Calculated properties

Compound, System, Functional, Remark, Result
α-Ga₂O₃, interstitial As, DD-RSH-CAM, the guest may have taken a host atom's site, "d_min(As–O), q = +5 1.77 Å"
tetragonal HfO₂, interstitial As, HSE06, this charge state isn't settled, "d_min(As–O), q = +5 1.67 Å; d_min(As–O), q = +4 1.75 Å; d_min(As–O), q = +3 1.75 Å; d_min(As–O), q = -1 1.84 Å; d_min(As–Hf), q = -3 2.58 Å"